Calculated properties

Crystal & Space group & Theory & Result \\
\hline
BiTeO$_4$F & C2/m & r2SCAN & number of 5p electrons per tellurium atom in filled states 1.4; tellurium 5p band centre (filled states only, valence band top at zero) -4.50 eV; number of 2p electrons per oxygen atom in filled states 5.0; oxygen 2p band centre (filled states only, valence band top at zero) -2.28 eV; number of 2p electrons per fluorine atom in filled states 5.6; fluorine 2p band centre (filled states only, valence band top at zero) -2.77 eV \\
C14H10O4N2 & P-1 & r²SCAN+rVV10 & nearest-neighbour H–O distance 1.02 angstrom; nearest-neighbour C–H distance 1.08 angstrom; nearest-neighbour C–O distance 1.24 angstrom; closest N–N contact distance 1.26 angstrom; closest C–C contact distance 1.38 angstrom \\
ordered K$_{0.5}$Li$_{0.5}$NpCl$_4$ & P$\bar{1}$ & r²SCAN+rVV10 & hole effective mass at 4 degrees from the crystallographic c direction 3.0 m₀; hole mass 22° off [110] 23 m₀ \\
PdYb$_2$Ge$_6$ & Amm2 & r2SCAN & (ρλ)_max (worst transport axis) 51.2 ×10⁻¹⁶ Ω m² \\